formula	space group	case	functional	theoretical widest gap near the Fermi level [eV]	theoretical gap between filled and empty levels [eV]
In2Ga2SSe3	P3m1	Zn substituting for In (next to 1 In and 3 S), 1 in 8	DFT (LDA)	0.289	0.000